DFT results

With DFT (PBE), we obtain for Ti₂CrN₃ [#71] (sheared by +3% between the [100] and [010] axes) a mean distance to the nearest neighbour of 2.080 Å, a shortest distance from N to its first shell of neighbours of 2.070 Å and a longest distance from N to its first shell of neighbours of 2.153 Å.